Task: estimate the r2SCAN+rVV10 result for a Cl atom (in C2H6AlCl; bonded to Al, and to Si of the surface) of reacted AlMe2Cl (turned into C2H6AlClF (with F from the slab, on Si)) on Si(111), with one F on each top Si atom (coverage 0.87 per nm²) (remark: an idealized termination; other products may be lower).
Answer: length of the Cl–Al bond 2.54 Å, chlorine–silicon bond distance to the surface 2.14 Å and z coordinate relative to the highest non-hydrogen atom of the slab without adsorbate 0.4 Å